At the r2SCAN+rVV10 level, K2Sc2Sb2S in I4/mmm shows an ε_2 at 0.5 eV excluding the intraband (Drude) term of 1.8, an ε_2 at 0.75 eV excluding the intraband (Drude) term of 2.2, an ε_2 at 1 eV excluding the intraband (Drude) term of 3.5, an ε_2 at 1.25 eV excluding the intraband (Drude) term of 5.8, an ε_2 at 1.5 eV excluding the intraband (Drude) term of 8.0 and an ε_2 at 2 eV excluding the intraband (Drude) term of 6.5. At the DFT-r2SCAN level, L21 YAg₂In shows an ε_2 at 0.5 eV excluding the intraband (Drude) term of 16, an ε_2 at 0.75 eV excluding the intraband (Drude) term of 12, an ε_2 at 1 eV excluding the intraband (Drude) term of 22, an ε_2 at 1.25 eV excluding the intraband (Drude) term of 23, an ε_2 at 1.5 eV excluding the intraband (Drude) term of 20 and an ε_2 at 2 eV excluding the intraband (Drude) term of 24. At the DFT-r2SCAN level, CaPd4ZnSb2 in R-3m shows an ε_2 at 3 eV excluding the intraband (Drude) term of 8.8 and an ε_2 at 5 eV excluding the intraband (Drude) term of 6.2. According to DFT-r2SCAN, Au₆ZnSb in P4/mmm has an ε_2 at 0.5 eV excluding the intraband (Drude) term of 86, an ε_2 at 0.75 eV excluding the intraband (Drude) term of 64, an ε_2 at 1 eV excluding the intraband (Drude) term of 51, an ε_2 at 1.25 eV excluding the intraband (Drude) term of 36, an ε_2 at 1.5 eV excluding the intraband (Drude) term of 27 and an ε_2 at 2 eV excluding the intraband (Drude) term of 15.